Simulation summary

1. trigonal Nb₃Cl₈ (space group P3̄m1, trigonal), neutral Cu interstitial, Cl-rich case, periodic cell with 44 atoms: MACE-MPA-0 (machine-learned potential) (remark: doubtful: it includes the strain energy of another functional's geometry) defect formation energy 1.76 eV
2. tetragonal Ba₂LaCu₃O₆ (space group P4/mmm, tetragonal), neutral Ba vacancy defect, 24-atom supercell, referenced to the pure elements: MACE-MPA-0 (machine-learned potential) defect formation energy 6.29 eV
3. trigonal BaCd₂CSe (space group P3m1, trigonal), neutral antisite Se on the Cd sublattice (7-fold site), -1% biaxial strain in the (0001) plane of the ordered structure, 30-atom supercell, referenced to the pure elements: MACE-MPA-0 (machine-learned potential) defect formation energy -1.02 eV
4. δ-TiH₂, neutral N interstitial, H-rich case, periodic cell with 48 atoms: PBEsol defect formation energy -0.05 eV
5. monoclinic Ga₂Al₂SnO₈ (space group C2/m, monoclinic), neutral Ga vacancy defect, 39-atom supercell, referenced to the pure elements: PBEsol defect formation energy 10.19 eV
6. hexagonal TaVN₂ (space group P6̄m2, hexagonal), neutral C interstitial, 36-atom supercell, referenced to the pure elements: PBEsol defect formation energy 5.46 eV
7. orthorhombic GeSiO₄ (space group C222₁, orthorhombic), neutral antisite Ge on the Si sublattice, 24-atom supercell, referenced to the pure elements: LDA (remark: doubtful: it includes the strain energy of another functional's geometry) defect formation energy 3.78 eV
8. monoclinic BiSb₃Te₆ (space group Cm, monoclinic), neutral Te vacancy defect (next to 1 Bi and 2 Sb), 30-atom supercell, referenced to the pure elements: PBE+D3 (remark: doubtful: it includes the strain energy of another functional's geometry) defect formation energy 1.39 eV
9. monoclinic SnGe₂SiO₈ (space group P2, monoclinic), neutral O vacancy defect (next to 1 Ge, 1 Si and 1 Sn), 24-atom supercell, referenced to the pure elements: PBE+D3 (remark: doubtful: it includes the strain energy of another functional's geometry) defect formation energy 3.49 eV
10. triclinic SiGe (space group P1, triclinic), neutral Ge vacancy defect (site 1 of 6), Si-rich case, periodic cell with 24 atoms: SevenNet-0 (machine-learned potential) (remark: doubtful: the cell, or its vacuum, may be too small for this result) defect formation energy 2.34 eV
11. GeAs (space group I4mm), neutral As vacancy, 32-atom cell, As-rich: PET-OMat-S (machine-learned potential) defect formation energy 0.85 eV
12. orthorhombic WMo₃N₂ (space group Pmm2, orthorhombic), neutral C interstitial, 24-atom supercell, referenced to the pure elements: PBE (remark: doubtful: it includes the strain energy of another functional's geometry) defect formation energy 1.12 eV